DFT results

[GGA-PBEsol] ordered Ba0.5Sr0.5Cd (#160): DOS near E_F (about ±0.4 eV) = 0.931 states/eV per atom
[HSE] LaYAl2 (#225), substitutional nickel impurity at the aluminum site (Ni_Al), 1 in every 16 substituted: DOS near E_F (about ±0.4 eV) = 0.400 states/eV per atom
[HISS] LaPt6Ga4 (#187), neutral antisite lanthanum on the gallium sublattice (La_Ga) (9-fold site), 33 atoms per supercell: DOS near E_F (about ±0.4 eV) = 0.283 states/eV per atom
[HSE] eta-carbide-type Ti4Ni2O, substitutional manganese impurity at the nickel site (Mn_Ni), 1 in every 8 substituted: DOS near E_F (about ±0.4 eV) = 0.371 states/eV per atom, spin polarization around the Fermi energy = 8.30 %, total spin moment per cell = 8.541 Bohr magnetons, maximum local spin moment = 3.591 Bohr magnetons
[GGA-PBEsol] BaAuAl6 (#123), neutral vacant aluminum site (Va_Al) (9-fold site), 32 atoms per supercell: DOS near E_F (about ±0.4 eV) = 0.294 states/eV per atom
[mBEEF] La2ScRh4P3 (#115), neutral native lanthanum interstitial (La_i), 30 atoms per supercell: DOS near E_F (about ±0.4 eV) = 0.577 states/eV per atom
[LDA] Sn2S3Te (P3m1), neutral Sn interstitial, 24-atom cell: DOS near E_F (about ±0.4 eV) = 0.325 states/eV per atom
[GGA-PBEsol] Sc6Ru5Ge (Immm), neutral Sc-on-Ru antisite (site 2 of 3), 24-atom cell: DOS near E_F (about ±0.4 eV) = 0.490 states/eV per atom
[HSE] SrLaRu2Si2 (#99), neutral vacant lanthanum site (Va_La), 24 atoms per supercell: DOS near E_F (about ±0.4 eV) = 0.360 states/eV per atom
[HSE12] alpha-molybdenum diboride (#191), substitutional copper impurity at the molybdenum site (Cu_Mo), 25% Cu doping: DOS near E_F (about ±0.4 eV) = 0.286 states/eV per atom
[SCAN+rVV10] Ca2Cu8Al15Pb (#5): DOS near E_F (about ±0.4 eV) = 0.245 states/eV per atom
[r²SCAN] Ca2Pt2GaSn3 (#8), neutral vacant gallium site (Va_Ga), 32 atoms per supercell: DOS near E_F (about ±0.4 eV) = 0.327 states/eV per atom
[r²SCAN] Nb2Ru6B (#225): DOS near E_F (about ±0.4 eV) = 0.653 states/eV per atom
[HSEsol] WMn2 (#227), substitutional iron impurity at the manganese site (Fe_Mn), 1 in every 16 substituted: DOS near E_F (about ±0.4 eV) = 0.750 states/eV per atom
[BEEF-vdW] Ba2SnGe (P21/m), neutral Ba vacancy (next to 8 Ba, 3 Ge and 4 Sn), 32-atom cell: DOS near E_F (about ±0.4 eV) = 0.393 states/eV per atom
[HISS] Zr3NbC2N2 (#187): DOS near E_F (about ±0.4 eV) = 0.254 states/eV per atom
[optB88-vdW] Zr4SnS8 (#166): DOS near E_F (about ±0.4 eV) = 0.412 states/eV per atom
[HISS] ScCu6Si2 (#123), substitutional lutetium impurity at the scandium site (Lu_Sc), 1 in every 4 substituted: DOS near E_F (about ±0.4 eV) = 0.253 states/eV per atom
[LDA] SrPdP (#198), substitutional indium impurity at the palladium site (In_Pd), 1 in every 8 substituted: DOS near E_F (about ±0.4 eV) = 0.402 states/eV per atom
[OFR2] Ti3Nb2Ge3 (P63/mcm): DOS near E_F (about ±0.4 eV) = 0.711 states/eV per atom
[GGA-PBEsol] Mg7InCu2Ga2 (#23), two solute atoms near each other: DOS near E_F (about ±0.4 eV) = 0.364 states/eV per atom
[r²SCAN] In3SbSe2 (#139), neutral antisite indium on the antimony sublattice (In_Sb), 30 atoms per supercell: DOS near E_F (about ±0.4 eV) = 0.295 states/eV per atom
[GGA-PBEsol] Pd4AuIn3 (#123), neutral vacant indium site (Va_In) (site 3 of 3), 32 atoms per supercell: DOS near E_F (about ±0.4 eV) = 0.390 states/eV per atom
[GGA-PBEsol] Co3Si2Ge2 (#8): DOS near E_F (about ±0.4 eV) = 0.783 states/eV per atom, maximum zone-centre vibrational frequency of the computational cell = 392.4 cm-1